Computed values

With r2SCAN, we obtain for a Ge_Ga center in rhombohedral GaInSe3 (space group R3c, rhombohedral) (with 25% germanium) a density of states within about 0.4 eV of the Fermi level of 0.137 states/eV per atom.